Simulation summary

We ran r²SCAN+rVV10 on amorphous Si81Al13B6 oxide (remark: a learned potential made the glass) and found that its density is 2.214 g/cm³, its Young's modulus is 64.9 GPa, its mean coordination of the cations is 3.94, its mean bond length is 1.621 Å and its formation energy is -2.96 eV/atom.

We ran r²SCAN on amorphous Si59C21H20 at 2.345 g/cm³ (remark: a learned potential made the glass) and found that its static dielectric constant is 14.2.

We ran r²SCAN+rVV10 on melt-quenched amorphous 54SiO2–34ZnO–12SrO (mol%) (remark: a learned potential made the glass) and found that its density is 3.400 g/cm³, its Young's modulus is 63.7 GPa, its mean coordination of the cations is 4.34, its mean bond length is 1.919 Å and its formation energy is -2.65 eV/atom.

When amorphous Si57Ba18B13Y12 oxide is calculated with r²SCAN with HSE06's shift (remark: a learned potential made the glass), the theoretical Tauc gap is 6.73 eV and the refractive index at 633 nm is 1.609.